With harmonic transition-state theory on rev-vdW-DF2, we obtain for the reaction Si2Cl6* → SiCl2SiCl3* + Cl* on Ni/Si-terminated NiSi(111) precovered with 6.9 CO per nm² (1.16 nm² cell) (remark: this method missed its lab check on clean surfaces' barriers; the surface itself rearranges; the barrier may be too low, as DFT didn't follow the whole path; may be too fast, as any rise to the separated fragments isn't counted) a log10 of the forward rate constant in s⁻¹ (200 °C) of -3.8, a log10 of the forward rate constant in s⁻¹ (300 °C) of -0.8, a log10 of the forward rate constant in s⁻¹ (400 °C) of 1.2 and a log10 of the reaction probability per collision from the gas (300 °C, if the layer doesn't block it) of -13.3. Calculations on *OCHCH2CO → *CHCH2CO + *O over Ir(100) with harmonic transition-state theory on optB88-vdW//rev-vdW-DF2 (remark: the same calculation in rev-vdW-DF2 missed its lab check on barriers) yield a log10 of the forward rate constant in s⁻¹ (200 °C) of 6.9, a log10 of the forward rate constant in s⁻¹ (300 °C) of 7.9, a log10 of the forward rate constant in s⁻¹ (400 °C) of 8.7 and a log10 of the backward rate constant in s⁻¹ (300 °C, per site at unit coverages) of 5.1. Calculations on the elementary step SiCl2* → SiCl* + Cl* on the Si termination of Mo3Si(110) at 14.8 nm⁻² N precoverage (1.35 nm² of surface per periodic cell) with harmonic transition-state theory on optB88-vdW//rev-vdW-DF2 (remark: the same calculation in rev-vdW-DF2 missed its lab check on clean surfaces' barriers; the surface itself rearranges; the layer has a lower arrangement that the search missed; may include a further rebuilding of the surface) yield a log10 of the forward rate constant in s⁻¹ (200 °C) of 5.5, a log10 of the forward rate constant in s⁻¹ (300 °C) of 6.8 and a log10 of the forward rate constant in s⁻¹ (400 °C) of 7.7. With harmonic transition-state theory on rev-vdW-DF2, we obtain for C2_ads → 2 C_ads on Mo5Si3(110) (Si-term.) (remark: this method missed its lab check on barriers) a log10 of the forward rate constant in s⁻¹ (200 °C) of -5.4, a log10 of the forward rate constant in s⁻¹ (300 °C) of -2.3, a log10 of the forward rate constant in s⁻¹ (400 °C) of 0.0 and a log10 of the backward rate constant in s⁻¹ (300 °C, per site at unit coverages) of -1.4. With harmonic transition-state theory on rev-vdW-DF2, we obtain for the reaction Al(CH3)2Cl* → Al(CH3)2* + Cl* on Al/Ir-terminated IrAl(110) precovered with 7.8 CH3 per nm² (1.02 nm² cell) (remark: this method missed its lab check on clean surfaces' barriers; the surface itself rearranges; the layer rearranges into a higher form than its reference, and a lower one may exist; may be too fast, as any rise to the separated fragments isn't counted) a log10 of the forward rate constant in s⁻¹ (200 °C) of -15.4, a log10 of the forward rate constant in s⁻¹ (300 °C) of -10.9, a log10 of the forward rate constant in s⁻¹ (400 °C) of -7.8 and a log10 of the reaction probability per collision from the gas (300 °C, if the layer doesn't block it) of -23.5. With harmonic transition-state theory on optB88-vdW//rev-vdW-DF2, we obtain for the reaction AlH(CH3)2* → AlH(CH3)* + CH3* on Al-terminated RuAl(100) precovered with 1.9 dmbd per nm² (1.61 nm² cell, dmbd: 2,3-dimethylbutadiene) (remark: the same calculation in rev-vdW-DF2 missed its lab check on clean surfaces' barriers) a log10 of the forward rate constant in s⁻¹ (200 °C) of 4.3, a log10 of the forward rate constant in s⁻¹ (300 °C) of 5.8, a log10 of the forward rate constant in s⁻¹ (400 °C) of 6.9 and a log10 of the reaction probability per collision from the gas (300 °C, if the layer doesn't block it) of 0.0. With harmonic transition-state theory on rev-vdW-DF2, we obtain for the reaction Si2H6* → 2 SiH3* on Si-terminated tetragonal MoSi2(112) precovered with 6.5 Br per nm² (1.24 nm² of surface per periodic cell) (remark: this method missed its lab check on clean surfaces' barriers; the surface itself rearranges; the layer has a lower arrangement that the search missed; DFT didn't follow the whole path) a log10 of the forward rate constant in s⁻¹ (200 °C) of -7.6, a log10 of the forward rate constant in s⁻¹ (300 °C) of -4.4 and a log10 of the forward rate constant in s⁻¹ (400 °C) of -2.2. Calculations on the surface reaction CHCHC_ads → CHC_ads + CH_ads on Ni2Al3(10-11), Al termination with harmonic transition-state theory on rev-vdW-DF2 (remark: this method missed its lab check on barriers; a much lower path may exist) yield a log10 of the forward rate constant in s⁻¹ (200 °C) of -1.8, a log10 of the forward rate constant in s⁻¹ (300 °C) of 0.8, a log10 of the forward rate constant in s⁻¹ (400 °C) of 2.6 and a log10 of the backward rate constant in s⁻¹ (300 °C, per site at unit coverages) of -2.8. Calculations on the reaction Ni(iPr-amd)2* → Ni(iPr-amd)* + iPr-amd* on Al/Ni-terminated NiAl(110) precovered with 1.8 CH3CH(CH2)CH3 per nm² (1.64 nm² cell, iPr-amd: N,N'-diisopropylacetamidinate) with harmonic transition-state theory on RPBE//rev-vdW-DF2 (remark: the barrier may be far too high, as the path may not begin at the reactant's lowest pose; the surface itself rearranges; the layer rearranges into a higher form than its reference, and a lower one may exist; may be too fast, as any rise to the separated fragments isn't counted; the reactant is unbound in this method, so this means little) yield a log10 of the forward rate constant in s⁻¹ (200 °C) of -1.4, a log10 of the forward rate constant in s⁻¹ (300 °C) of 1.0 and a log10 of the forward rate constant in s⁻¹ (400 °C) of 2.8. With harmonic transition-state theory on rev-vdW-DF2, we obtain for the reaction SiH2Cl* → SiHCl* + H* on Si/Ti-terminated C54-TiSi2(131) (axes a < b < c) (remark: this method missed its lab check on barriers) a log10 of the forward rate constant in s⁻¹ (200 °C) of 10.2, a log10 of the forward rate constant in s⁻¹ (300 °C) of 10.8, a log10 of the forward rate constant in s⁻¹ (400 °C) of 11.2 and a log10 of the backward rate constant in s⁻¹ (300 °C, per site at unit coverages) of 8.0. Calculations on the HCOOH* → HCO* + OH* elementary step on ruthenium (0001) with 2.5 acac ligands per square nanometre (1.59 nm² cell, acac: acetylacetonate) with harmonic transition-state theory on r2SCAN+rVV10//rev-vdW-DF2 (remark: the same calculation in rev-vdW-DF2 missed its lab check on clean surfaces' barriers) yield a log10 of the forward rate constant in s⁻¹ (200 °C) of 11.8, a log10 of the forward rate constant in s⁻¹ (300 °C) of 12.1 and a log10 of the forward rate constant in s⁻¹ (400 °C) of 12.3. Calculations on the breakup of surface-bound Rh(PF3) into surface-bound Rh and PF3 fragments on (111)-oriented rhodium predosed with phosphorus to a surface density of 6.0 atoms/nm² (1.01 nm² of surface per periodic cell) with harmonic transition-state theory on optB88-vdW//rev-vdW-DF2 (remark: the same calculation in rev-vdW-DF2 missed its lab check on clean surfaces' barriers; the barrier may be too high, as the path starts above the reactants' lowest state) yield a log10 of the forward rate constant in s⁻¹ (200 °C) of 3.6, a log10 of the forward rate constant in s⁻¹ (300 °C) of 5.1 and a log10 of the forward rate constant in s⁻¹ (400 °C) of 6.1. Calculations on Mo(N(CH3)2)4(NH3)* → Mo(N(CH3)2)4(NH2)* + H* over Mo/N-terminated β-Mo2N(001) with harmonic transition-state theory on rev-vdW-DF2 (remark: this method missed its lab check on barriers; the barrier may be far too high, as the path may not begin at the reactant's lowest pose; only an estimate, as no saddle converged) yield a log10 of the forward rate constant in s⁻¹ (200 °C) of 10.0, a log10 of the forward rate constant in s⁻¹ (300 °C) of 10.5, a log10 of the forward rate constant in s⁻¹ (400 °C) of 10.8 and a log10 of the backward rate constant in s⁻¹ (300 °C, per site at unit coverages) of -2.4. Calculations on the reaction Al(C2H5)3* → Al(C2H5)2* + C2H5* on Al-terminated θ-CuAl2(001) precovered with 1.1 hfac per nm² (1.83 nm² cell, hfac: hexafluoroacetylacetonate) with harmonic transition-state theory on optB88-vdW//rev-vdW-DF2 (remark: the same calculation in rev-vdW-DF2 missed its lab check on clean surfaces' barriers; the surface itself rearranges; may be too fast, as any rise to the separated fragments isn't counted) yield a log10 of the forward rate constant in s⁻¹ (200 °C) of 9.4, a log10 of the forward rate constant in s⁻¹ (300 °C) of 9.9, a log10 of the forward rate constant in s⁻¹ (400 °C) of 10.2 and a log10 of the reaction probability per collision from the gas (300 °C, if the layer doesn't block it) of 0.0. Calculations on the reaction Al(iPr-amd)(C2H5)* → Al(iPr-amd)* + C2H5* on Al/Cu-terminated η2-CuAl(001) (axes b < c < a) (iPr-amd: N,N'-diisopropylacetamidinate) with harmonic transition-state theory on optB88-vdW//rev-vdW-DF2 (remark: the same calculation in rev-vdW-DF2 missed its lab check on barriers) yield a log10 of the forward rate constant in s⁻¹ (200 °C) of 3.9, a log10 of the forward rate constant in s⁻¹ (300 °C) of 6.1, a log10 of the forward rate constant in s⁻¹ (400 °C) of 7.7 and a log10 of the backward rate constant in s⁻¹ (300 °C, per site at unit coverages) of 9.4. Calculations on the reaction MoCp2Cl2* + H* → MoCpCl2* + CpH* on Mo(110) with harmonic transition-state theory on optB88-vdW//rev-vdW-DF2 (remark: the same calculation in rev-vdW-DF2 missed its lab check on barriers; the barrier may be far too high, as the path may not begin at the reactant's lowest pose; only an estimate, as no saddle converged; further bonds break past the saddle) yield a log10 of the forward rate constant in s⁻¹ (200 °C, per site at unit coverages) of 2.4, a log10 of the forward rate constant in s⁻¹ (300 °C, per site at unit coverages) of 4.2, a log10 of the forward rate constant in s⁻¹ (400 °C, per site at unit coverages) of 5.6 and a log10 of the backward rate constant in s⁻¹ (300 °C, per site at unit coverages) of -14.3.